Calculated properties

2H-aluminium nitride, manganese dopant on an aluminum site (MnAl), charge +1, spin 3/2, about Cs symmetry, nucleus: Al with 4 N at 1.87 to 1.94 Å, 3.13 Å from the atom with the most spin; DFT-HSE06 (remark: the isotropic part lacks core polarization); principal ²⁷Al hyperfine value (smallest in size) 3.85 MHz; principal ²⁷Al hyperfine value (middle in size) 3.96 MHz; principal ²⁷Al hyperfine value (largest in size) 6.38 MHz
alpha-aluminum(III) oxide, complex of a germanium dopant on an aluminum site and an yttrium dopant on an aluminum site (GeAl–YAl), charge 0, spin 1/2, about C3 symmetry, nucleus: Al with 6 O at 1.83 to 2.00 Å, 3.6 Å from the atom with the most spin, mean of 3 alike; DFT-HSE06 (remark: this charge is never the stable one; the isotropic part lacks core polarization); principal ²⁷Al hyperfine value (smallest in size) 6.84 MHz; principal ²⁷Al hyperfine value (middle in size) 7.23 MHz; principal ²⁷Al hyperfine value (largest in size) 9.20 MHz